Calculated properties

PBEsol+SOC run on Pd8Li (I4/mmm) finished: computed band gap = 0.0 eV
DFT-HSE06 run on NpSn3 (Pm-3m), +4.5% biaxial strain in the (001) plane finished: computed band gap = 0.0 eV; vs experimental value: unstrained NpSn3 (Pm-3m): band gap 0 eV (a metal, no gap)
TM run on CrSb2O6 (P4_2/mnm) finished: computed band gap = 0.0 eV
DFT-r2SCAN run on Mg2CuAl (P6_3/mmc) finished: computed band gap = 0.0 eV
B3LYP+SOC run on Sb2Se2Te (R-3m), +2% uniaxial strain along [0001], other dimensions held finished: computed band gap = 1.1 eV
GW (G0W0@PBEsol) run on ruthenium tetraoxide (C2/c), +2% biaxial strain in the (001) plane finished: computed band gap = 4.9 eV
DFT-HSE06 run on Ta2Sn3S6Se4 (P3m1), at 1.5 GPa finished: computed band gap = 0.0 eV
HSE06+D3(BJ) run on InSb3S2Se2Te2 (Cm), on the lattice of BiSb3S2Se2Te2 finished: computed band gap = 0.5 eV
DFT-HSE06 run on PdIn (P6/mmm) finished: computed band gap = 0.0 eV; vs experimental value: PdIn (B2, Pm-3m): band gap 0 eV (a metal, no gap)
DFT-HSE06 run on Cu2MgGeSe4 (I-4) finished: computed band gap = 1.4 eV
vdW-DF-cx run on Fe5In (Cmmm) finished: computed band gap = 0.0 eV
DFT (LDA) run on Ag2ScAlSTe3 (P1), on the lattice of Ag2AlGaSTe3 finished: computed band gap = 1.3 eV
rMS-RPBEl run on Ga4TaNb3O16 (C2), -3.6% uniaxial strain along [001] finished: computed band gap = 3.5 eV
GAM run on Fe5Pt6Pd (Cmmm), spins alternating (100) planes finished: computed band gap = 0.0 eV
GLLB-SC run on Mg3Cd2ZnSe6 (P3m1) finished: computed band gap = 2.3 eV
DFT-HSE06 run on La5Sc3Sb8 (R-3m), on the lattice of La5Y3Sb8 finished: computed band gap = 0.0 eV
mBJ run on InAl7As7Bi (Cm) finished: computed band gap = 1.4 eV
DFT-PBEsol run on MoCo5Si4 (P4/mmm), on the lattice of MoRu5Si4 finished: computed band gap = 0.0 eV
OFR2 run on Hf3AuN (Pm-3m) finished: computed band gap = 0.0 eV
DD-r2SCANH run on NaScS2 (R-3m) finished: computed band gap = 3.1 eV
HISS run on WRe2S2Se2Te2 (P3m1) finished: computed band gap = 0.0 eV
DFT-PBEsol run on beta1-Cu3Al (Fm-3m), +0.5% uniaxial strain along [111] finished: computed band gap = 0.0 eV
HSE12 run on Pd6AgAl2 (Fmmm) finished: computed band gap = 0.0 eV
HISS run on YTaPb (P4/nmm) finished: computed band gap = 0.0 eV